Calculated properties

Compound; Case; Method; Remark; Result
clean (110) face of AlAs; "reaction Ga(C2H5)3(g) → Ga(C2H5)2* + C2H5* (dissociative adsorption; Ga(C2H5)2 goes to the As atom and C2H5 to the Al atom) at two bonded surface atoms (bare Al and bare As), 1.36 nm² supercell"; transition-state theory on HSE06-D3(BJ)//r²SCAN+rVV10; "r2SCAN+rVV10 missed its lab check on barriers; a lower path may exist"; "log10 of the surface reaction rate constant in s⁻¹, starting from the adsorbed state, at 400 °C 10.2; log10 of the surface reaction rate constant in s⁻¹, starting from the adsorbed state, at 550 °C 10.6; log10 of the surface reaction rate constant in s⁻¹, starting from the adsorbed state, at 700 °C 10.9"
hydroxylated bixbyite In2O3(111) with 3.4×10¹⁴ cm⁻² bridging OH groups; reaction O-H* + InCl3 → O-InCl2* + HCl (first ligand exchange), 1.78 nm² supercell; transition-state theory on HSE06-D3(BJ)//r²SCAN+rVV10; "r2SCAN+rVV10 missed its lab check on barriers; a barrierless path may exist; a higher saddle may lie on the way; the products lie above the transition state; the saddle may be that of another motion"; "log10 of the surface reaction rate constant in s⁻¹, starting from the adsorbed state, at 100 °C -8.9; log10 of the surface reaction rate constant in s⁻¹, starting from the adsorbed state, at 200 °C -4.2; log10 of the surface reaction rate constant in s⁻¹, starting from the adsorbed state, at 300 °C -1.1; log10 of the surface reaction rate constant in s⁻¹, starting from the adsorbed state, at 400 °C 1.1"
α-cristobalite SiO2(101) with 4.9 single silanols per nm²; etch step (*O)3Si(OH) + HF(g) + H2O(g) → (*O)3SiF + H2O(g) + H2O(g) (HF replacing OH, with H2O as the proton's relay), 1.63 nm² cell; transition-state theory on HSE06-D3(BJ)//r²SCAN+rVV10; "r2SCAN+rVV10 missed its lab check on barriers; a lower path may exist"; "log10 of the surface reaction rate constant in s⁻¹ at 25 °C, from the adsorbed state -7.4; log10 of the surface reaction rate constant in s⁻¹ at 250 °C, from the adsorbed state 1.9; log10 of the surface reaction rate constant in s⁻¹ at 600 °C, from the adsorbed state 7.0"
pristine Ta(110) surface; "reaction NMe2* → MeN=CH2* + H* (ligand's decomposition on a metal; following HNMe2 → NMe2* + H), 1.23 nm² supercell"; transition-state theory on RPBE//r²SCAN+rVV10; "the saddle may be that of another motion; the starting surface has a lower form"; "log10 of the rate constant in s⁻¹ from the start of the path at 100 °C 11.1; log10 of the rate constant in s⁻¹ from the start of the path at 200 °C 11.4; log10 of the rate constant in s⁻¹ from the start of the path at 300 °C 11.6; log10 of the rate constant in s⁻¹ from the start of the path at 400 °C 11.7"
β-Si3N4(0001) surface with 6.0 NH2 groups and 6.0 NH groups per nm²; "etch step (*N)Si(OH)3 + H2O(g) + H2O(g) → *NH + H2O(g) + Si(OH)4(g) (H2O breaking the last Si-N back bond, with a second H2O as the proton's relay; once the site has reacted with 2 H2O), cell area 1.50 nm²"; transition-state theory on HSE06-D3(BJ)//r²SCAN+rVV10 with a CCSD(T) cluster correction; r2SCAN+rVV10 missed its lab check on barriers; "log10 k (k in s⁻¹, reaction from the adsorbed state, 25 °C) -20.2; log10 k (k in s⁻¹, reaction from the adsorbed state, 250 °C) -6.1; log10 k (k in s⁻¹, reaction from the adsorbed state, 600 °C) 1.5"
H-terminated Ge(111) (one H per surface Ge atom); etch step (*Ge)SiH3 + HF(g) + H2O(g) → *GeH + H2O(g) + SiH3F(g) (HF breaking the last Si-Ge back bond, with H2O as the proton's relay), cell area 1.25 nm²; transition-state theory on r²SCAN+rVV10; this method missed its lab check on barriers; "log10 k (k in s⁻¹, reaction from the adsorbed state, 25 °C) -6.0; log10 k (k in s⁻¹, reaction from the adsorbed state, 250 °C) 0.8; log10 k (k in s⁻¹, reaction from the adsorbed state, 600 °C) 4.2"
(2×1)-reconstructed Si0.5Ge0.5(100) surface with each dimer atom terminated by one chlorine atom; "etch step (*Ge)GeCl3 → *GeCl + GeCl2(g) (GeCl2 leaving; once the site has reacted with 2 HCl), the Ge whose bonds of 2.15 Å and 2.49 Å are severed, initially bonded to Cl (2.15, 2.15, 2.16 Å) and Ge (2.49 Å), simulation cell of 1.22 nm²"; transition-state theory on RPBE//r²SCAN+rVV10; "r2SCAN+rVV10 missed its lab check on barriers; includes the strain of a crowded layer; one random arrangement of the alloy"; "log₁₀ k at 25 °C (barrier crossing, k in s⁻¹) 1.7; log₁₀ k at 250 °C (barrier crossing, k in s⁻¹) 6.7; log₁₀ k at 600 °C (barrier crossing, k in s⁻¹) 9.4"
clean Si(111)-(2×2) adatom reconstruction; "reaction Ga(C2H5)3(g) → Ga(C2H5)2* + C2H5* (dissociative adsorption; Ga(C2H5)2 goes to the Si rest atom and C2H5 to the Si adatom) at an adatom and the nearest rest atom (bare Si and bare Si), 1.54 nm² supercell"; transition-state theory on rev-vdW-DF2//r²SCAN+rVV10; r2SCAN+rVV10 missed its lab check on barriers; "log10 of the surface reaction rate constant in s⁻¹, starting from the adsorbed state, at 400 °C 10.8; log10 of the surface reaction rate constant in s⁻¹, starting from the adsorbed state, at 600 °C 11.3; log10 of the surface reaction rate constant in s⁻¹, starting from the adsorbed state, at 800 °C 11.5; log10 of the surface reaction rate constant in s⁻¹, starting from the adsorbed state, at 1000 °C 11.7"